DFT results

LDA run on VS2 (vanadium(IV) sulfide) (space group R-3m, #166) (remark: not the ground state; doubtful) finished: average DOS within approximately ±0.2 eV of the Fermi level = 0.783 states/eV per atom, average band velocity magnitude at EF = 2.847 10⁵ m/s
B1WC run on Sc2Al3AgSe8 (space group Imm2) finished: calculated band gap = 1.2 eV
r²SCAN run on ordered Hg0.2Zn0.8S (space group I-4, #82), biaxially strained by -0.8% in the (001) plane finished: elastic strain energy = 0.689 meV per atom, half-trace of the in-plane stress tensor (compression negative) = -0.674 GPa
SevenNet-0 (machine-learned potential) run on Ga3PdSr2 (space group P-6m2, #187) finished: lowest zone-center optical phonon frequency (negative if imaginary) = 23.81 1/cm